crystal; symmetry; system; method; remark; result
gallium arsenide (GaAs); -; H dopant on an As site, neutral, H relaxed off the site, like an interstitial beside a vacancy; HSE06 (partly with r²SCAN force constants) + T-matrix; "not checked against measurements; from a small supercell, whose images affect the defect strongly; rough, as an atom is too loosely held to be harmonic"; lowest resonant phonon-scattering frequency (sharp or broad, from the scattering phase shifts) 1.5 THz
gaseous MgCl(NHMe); -; name: chloro(methylamido)magnesium; binary-encounter-Bethe (BEB) theory on Hartree-Fock orbitals with an ωB97M-V threshold; this method missed its lab check; peak total electron-impact ionization cross section 11.3 Å²
Au_Ru substitutional defect in amorphous Ru₅₀Zr₅₀; -; mean over sites; RPBE on r²SCAN geometries; "not checked against measurements; a learned potential made the glass"; substitution energy (against bulk Au and bulk Ru) -0.34 eV
titanium silicide (TiSi); Pnma; vacancy-mediated Re diffusion, on Ti's site, paired with a vacancy of Ti, axes b < c < a; optB86b-vdW on r²SCAN geometries; "not checked against measurements; activation energies built on it missed their lab check"; "migration barrier (along [010]) 3.41 eV; upper bound on the migration barrier (in all three dimensions) 3.64 eV; top of the highest hop in which the guest moves (above the lowest guest-vacancy pair) 3.41 eV"
Si dangling bond (backed by three O) with added SH near the interface of SiO2 on Si0.75Ge0.25(001) strained to Si; -; 3.6 Å into the amorphous SiO2 from interface 2; HSE06; "one site in one model; shallow levels aren't counted; a lower structure may be missing; its depth differs with its charge"; stable charge across the gap of Si0.75Ge0.25 0.00 e
H interstitial in amorphous In-Ge-O (In:Ge = 5:1); -; mean over sites, Fermi level at the conduction band minimum, against ½H2; DD-PBE0; "a learned potential made the glass; not checked against measurements"; "formation energy (charge +1) -0.83 eV; formation energy (charge -1, counting only the hydride at -1) 1.11 eV"
indium zinc oxide (amorphous, 1 In per 3 Zn); -; "O atom (bonded to 2 In and 2 Zn; 2.65 Å from the defect) at an O vacancy (charge +2; the missing O was bonded to 3 In and 1 Zn; nearest metals In at 2.0 Å, Zn at 2.3 Å, In at 2.4 Å, In at 2.7 Å and In at 3.5 Å)"; HSE06 on r²SCAN geometries; "such values missed their lab check; a learned potential made the glass; includes a lasting rearrangement of the glass; the sign means little, as η is near 1"; quadrupole coupling C_Q of ¹⁷O 3.05 MHz
monoclinic Ga₂O₃; -; Li dopant on a Ga site, charge -1, spin 1/2, on the Ga site with 4 O at a mean 1.84 Å, about Cs symmetry; PBEsol on HSE06 geometries; -; "net spin on all the Ga atoms -0.01 electrons; net spin on all the Li atoms 0.00 electrons; net spin on all the O atoms 1.02 electrons"
(101) surface of α-cristobalite SiO₂ with a single-silanol density of 4.9 nm⁻²; -; "O atom (in CrHO3; bonded to H and Cr; accepting an H bond from O, donating an H bond to O) of the adsorbed product of the step O-CrO2Cl* + H2O → O-CrO2(OH)* + HCl (earlier: CrO2Cl2 binds at O-H and loses Cl as HCl), coverage 0.61 per nm²"; r²SCAN on r²SCAN+rVV10 geometries; the product may have lower forms; Bader charge of O (ground state) -1.11 e
gallium nitride (GaN); -; Cd–Mn complex (Cd_Ga–Mn_Ga), charge 0, spin 3/2, about Cs symmetry, nucleus: Mn with 4 N at 1.79 to 1.94 Å, part of the defect and with the most spin; DD-PBE0 on HSE06 geometries; "not checked against measurements; the sign means little, as η is near 1"; quadrupole coupling eQVzz/h of ⁵⁵Mn 70.2 MHz
bare bixbyite-type In₂O₃(111); -; ligand transfer O* + SOF2 → O-SOF* + F*, which hands F to a top In atom (originally bonded to 5 O), 1.78 nm² cell; rev-vdW-DF2//r²SCAN+rVV10; "not checked against measurements; a higher saddle may lie on the way; a ligand has nearly transferred in the adsorbed state"; "activation barrier (from the adsorbed state) 0.88 eV; overall barrier (largest rise from any state to a later one) 0.88 eV"
4H-SiC; -; Si–N complex (Si_C–Nᵢ), 4H polytype, charge +1, C1 symmetry, local vibrational mode: the 3rd highest of 5, in a phonon gap; RPBE at r²SCAN's lattice; its lab check passed, but had no case like this; harmonic wavenumber 672 cm-1
substitutional N on an O site near the amorphous HfO₂/amorphous InGa₃Zn₂O₈ interface; -; 1.5 Å into the amorphous InGa3Zn2O8 from interface 1, at a site bonded to 2 Ga + 1 Hf; HISS; "one site in one model; a nearby site is lower; a lower state of another sort isn't counted; includes a wider rearrangement of the stack; not converged with the cell's size; an unsure charge correction; the same calculation in HSE06 missed its lab check"; effective correlation energy U (charge +2) 0.47 eV
indium zinc oxide (amorphous, 1 In per 2 Zn); -; "Zn atom (neighbours O at 1.93, 1.94, 2.01 and 2.05 Å; nearest metal Zn at 2.85 Å; 2.39 Å from the defect) at interstitial H (charge +1; as a hydroxyl; nearest metals Zn at 2.4 Å, Zn at 2.4 Å, Zn at 2.5 Å, Zn at 2.6 Å and In at 2.8 Å)"; LAK on r²SCAN geometries; "such values missed their lab check; a learned potential made the glass; the sign means little, as η is near 1"; "quadrupole coupling C_Q of ⁶⁷Zn -23.1 MHz; field-gradient asymmetry η 0.95"
clean m-ZrO₂(1̄11); -; O atom (bonded to C) of intact adsorbed CO, coverage 0.75 per nm²; PBEsol ΔSCF on r²SCAN+rVV10 geometries; "its lab check passed, but had no case like this; less sure, as electrons probably drifted into a level that the hole pulls down"; "core-level O 1s binding energy (from the vacuum level of the adsorbate-free surface, calibrated to one measured line) 540.49 eV; core-level O 1s binding-energy shift (relative to the substrate's own line) 5.15 eV"
Si; -; Bi–Zn complex (Bi_Si–Zn_Si), charge 0, spin 1/2, about Cs symmetry, nucleus: Si with 1 Zn at 2.33 Å and 3 Si at 2.33 to 2.35 Å, 4.03 Å from the atom with the most spin, mean of 2 alike; r²SCAN on HSE06 geometries; "probably depends on the cell's size; rough, as it's sensitive to the k-mesh; the isotropic part lacks core polarization"; "isotropic ²⁹Si hyperfine coupling a -8.42 MHz; axial ²⁹Si hyperfine coupling b (A∥ = a + 2b) -5.00 MHz"
near-interface Ge dangling bond (back bonds: 2 Ge, 1 O) in GeO₂ on Ge(001); -; 0.9 Å into the Ge from interface 1, total charge 0, reaction: among the atoms of Ge-Cl + H2O, a step that breaks Ge-Cl and O-H and forms Ge-O, Ge-Cl, Ge-O and O-H; HSE06; "one path at one site in one model; may include a change elsewhere in the stack; not checked against measurements"; reaction energy (final less initial state) -0.11 eV
amorphous In-Ga-Zn oxide (In:Ga:Zn = 1:3:6); -; "Ga atom (bonded to 4 O; 3.77 Å from the defect) at an O vacancy holding two H (charge 0; as two H on metals; the missing O was bonded to 4 Zn; nearest metals Zn at 1.8 Å, Zn at 2.1 Å, Zn at 2.4 Å, Zn at 2.8 Å and Ga at 3.4 Å)"; r2SCAN; "not checked against measurements; a learned potential made the glass; with the core hole its sign may differ"; "initial-state Ga 1s binding-energy shift (relative to its element's mean in the defect-free film) -0.20 eV; initial-state Ga 1s binding-energy shift (relative to the same atom without the defect) -0.03 eV"
amorphous In-Zn oxide (In:Zn = 1:1); -; "O atom (bonded to 4 In; 2.53 Å from the defect) at an O vacancy holding two H (charge 0; as two H on metals; the missing O was bonded to 2 In and 2 Zn; nearest metals Zn at 2.0 Å, In at 2.1 Å, Zn at 2.5 Å, In at 2.7 Å and In at 3.4 Å)"; HSE06 on r²SCAN geometries; "such values missed their lab check; a learned potential made the glass; the structure isn't a minimum in HSE06"; quadrupole coupling C_Q of ¹⁷O 2.26 MHz
indium gallium oxide (amorphous, 3 In per 1 Ga); -; "O atom (bonded to 3 In and 1 Ga; 2.55 Å from the defect) at interstitial H (charge -1; as H on metal; nearest metals In at 1.8 Å, In at 2.1 Å, In at 2.3 Å, In at 2.8 Å and In at 3.5 Å)"; r2SCAN; "such values missed their lab check; a learned potential made the glass; usually not the lowest form at this charge"; "quadrupole coupling C_Q of ¹⁷O 2.48 MHz; field-gradient asymmetry η 0.37"
ZnInGaO4; R3m; Re on In's site, ordered model, charge +1, 3 unpaired electrons, no free-carrier scattering, averaged over directions; r²SCAN + T-matrix and Boltzmann transport; "this method missed its lab check on dopants that give free carriers; the defect's scattering is probably a little low; leaves out scattering by the defect's spin or reorientation; the real, disordered material conducts heat much less well"; threshold defect concentration (lowering the lattice thermal conductivity at 300 K by 10%) 1.6e+20 cm⁻³
pristine Cu(111) after an uptake of 9.1 Cl atoms nm⁻²; -; recoil ejection of Cu from the surface, kick along the outward normal to the Cu atom, which has 9 Cu-Cu and 3 Cu-Cl bonds to the surface and lies 1.60 Å below the highest atom, 0.66 nm² cell at 0 K; r²SCAN molecular dynamics; not checked against measurements; "outward kinetic energy left to the Cu once it has escaped (estimated after a recoil of 7.485 eV) 0.49 eV; outward kinetic energy left to the Cu once it has escaped (estimated after a recoil of 8.385 eV) 1.61 eV"
tantalum carbide (Ta₂C); P3̄m1; Ir dopant on a C site; PBEsol on r²SCAN geometries; not checked against measurements; solution energy (against bulk Ir and diamond) 6.57 eV
Ge(111) with H termination away from the reaction site; -; reaction F* + H* → HF(g) (recombinative desorption) at two neighbouring top atoms (Ge-F and Sn-H), 1.25 nm² cell; transition-state theory on r²SCAN+rVV10; this method missed its lab check on barriers; "log10 of the rate constant of crossing the barrier in s⁻¹ (300 °C) -0.3; log10 of the rate constant of crossing the barrier in s⁻¹ (400 °C) 1.7; log10 of the rate constant of crossing the barrier in s⁻¹ (500 °C) 3.1"
gaseous Te(CF3)2; -; name: bis(trifluoromethyl)tellurium; binary-encounter-Bethe (BEB) theory on G0W0 levels//ωB97X-D3(BJ); not checked against measurements; "total electron-impact ionization cross section at 70 eV 13.6 Å²; total electron-impact ionization cross section at 100 eV 14.1 Å²; total electron-impact ionization cross section at 200 eV 12.5 Å²; total electron-impact ionization cross section at 500 eV 8.04 Å²; total electron-impact ionization cross section at 1000 eV 5.07 Å²"
Mg atom on the Ga site of a Ga dangling bond backed by three N, near the interface of SiO₂ on the polar faces of GaN; -; 0.6 Å into the GaN from interface 1, the Ga face, (0001), of GaN against SiO2; HSE06; one site in one model; "net spin moment (charge state 0) 0.00 μB; length of the Mg atom's shortest bond, to N (charge state 0) 1.990 Å; intrinsic atomic orbital (IAO) charge of the Mg atom (charge state 0) 1.64 e"
the reaction SiH(CH3)3* → SiH(CH3)2* + CH3* on Mo(110) precovered with 4.5 N(CH3)2 per nm²; -; 1.12 nm² cell; harmonic transition-state theory on RPBE//rev-vdW-DF2; "the layer rearranges into a higher form than its reference, and a lower one may exist; the barrier may be too low, as DFT didn't follow the whole path; may be too fast, as any rise to the separated fragments isn't counted"; log10 of the reaction probability per collision from the gas (300 °C, if the layer doesn't block it) -30.3
titanium aluminum carbide (Ti₂AlC); P6₃/mmc; interstitial N (Nᵢ) diffusion; r2SCAN; "not checked against measurements; reaching this path from the most stable site may cost more"; "migration barrier for diffusion within the (001) plane (without zero-point energy) 1.42 eV; migration barrier for diffusion within the (001) plane (with zero-point energy) 1.39 eV"
an extra Cr atom in hydrogenated amorphous silicon nitride (SiN:H) with 20% H; -; charge +1, Fermi level at mid-gap, mean over cells' lowest sites; HSE06 on r²SCAN geometries; "not checked against measurements; the glass is a bond-switching model; the guest binds to a flaw of the glass in some cells"; solution energy (against a free Cr atom) -1.75 eV
solid La2(C4H14NSi2)6 (C4H14NSi2 has SMILES C[SiH](C)[N-][SiH](C)C); -; molecular crystal, space group P-1, 2 formula units per primitive cell; PBE0-D4//rev-vdW-DF2; "the same calculation in rev-vdW-DF2 missed its lab check on differences between like compounds; melting and decomposition are ignored; this method overstates metal-organics' vapor pressures, on average over tenfold"; "log10 of the vapor pressure in Pa (25 °C) -5.6; log10 of the vapor pressure in Pa (100 °C) 0.1; log10 of the vapor pressure in Pa (150 °C) 2.8; log10 of the vapor pressure in Pa (200 °C) 4.9"
a-InGaZnO (In:Ga:Zn = 1:2:1); -; O atom (bonded to 2 In and 1 Ga at 1.84 to 2.18 Å), defect-free, quenched sample 8; r²SCAN with semicore states; "such values missed their lab check; a learned potential made the glass"; quadrupole coupling C_Q of ¹⁷O 5.16 MHz
pristine palladium (111) substrate; -; "O atom (in O2; bonded to O, and to Pd of the surface) of reacted O3 (split into O2 (on Pd) and O (on Pd)), coverage 0.95 per nm²"; RPBE ΔSCF on r²SCAN+rVV10 geometries; "not checked against measurements; other products may be lower"; core-level O 1s binding-energy shift (relative to O bonded to O in gaseous O3, after adding the adsorbate-free surface's work function) -5.82 eV